Calculated properties

Compound  Symmetry  System  Method  ΔEf [eV/atom]
Co₃Ga  Fm-3m  -  DFT (r2SCAN)  -0.08
AgSbTe3  C2/m  -  r2SCAN+rVV10  -0.08
Ba₂Sr₃O₅  R-3m  -  DFT (r2SCAN)  -2.81
YScVFe₃  P6₃mc  -  DFT (r2SCAN)  -0.01
BiGeRuO₇  P2₁  -  r2SCAN+rVV10  -1.20
BiPtTiO₆  P312  -  r2SCAN+rVV10  -1.72
ScSb₂  P4/nmm  -  r2SCAN+rVV10  -0.60
Li₂PmTl  Fm-3m  -  r2SCAN+rVV10  -0.34
Ba₁₂Lu₅Bi₉O₄₂  I4/m  -  r2SCANh  -2.31
BiAlO₃  P2₁2₁2₁  without spin polarization  DFT (r2SCAN)  -2.27
RhOSe  R-3m  -  r2SCAN+rVV10  -0.49
MgNiZrO₄  P4/nmm  -  r2SCAN+U  -2.71